First-principles data

| Crystal | Space group | Theory | Result |
|---|---|---|---|
| HfTi7Ta4Fe4 | C2/m | DFT (r2SCAN) | mean bond length at the Ti site for 13-fold coordination 2.910 Å; mean bond length at the Hf site for 13-fold coordination 2.986 Å |
| Zr5Ti3Pd2Au2 | Imm2 | DFT (r2SCAN) | mean bond length at the Ti site for 13-fold coordination 3.072 Å |